Simulation summary

scalar-relativistic r²SCAN gives an isolated neutral Sc–W atom pair (lowest electronic state found, unrestricted calculation) a net number of unpaired spins (0.3 Å apart) of 1, a net number of unpaired spins (0.35 Å apart) of 1, a net number of unpaired spins (0.4 Å apart) of 1, a net number of unpaired spins (0.45 Å apart) of 1, a net number of unpaired spins (0.5 Å apart) of 1 and a net number of unpaired spins (0.6 Å apart) of 1.